DFT results

| Compound | Space group | Functional | Result |
|---|---|---|---|
| InSn4Se5 | Immm | r²SCAN+rVV10 | ε″ (interband, 0.5 eV) 7.7; ε″ (interband, 0.75 eV) 39; ε″ (interband, 1 eV) 21; ε″ (interband, 1.25 eV) 21; ε″ (interband, 1.5 eV) 24; ε″ (interband, 2 eV) 30 |
| NaCuPS4 | I4/mcm, No. 140 | r2SCAN | m_h (∥ ab) 1.5 m₀; effective mass of holes in the c direction 0.39 m₀ |
| Ti3GaAl2 | Cmmm, No. 65 | r2SCAN | unscreened Drude plasma energy 4.78 eV; unscreened plasma energy (minimum over polarisation directions) 4.06 eV; lowest plasmon energy 16.99 eV; solar absorptance of an opaque sample 45 %; VLT (10 nm film) 27 %; energy width ΔE of the hyperbolic window 0.00 eV |
| Y2Ni3Cu | P6_3/mmc, No. 194 | r2SCAN | elastic tensor component C11 184 GPa; elastic tensor component C12 72.0 GPa; elastic tensor component C13 90.3 GPa; elastic tensor component C33 193 GPa; elastic tensor component C44 36.8 GPa |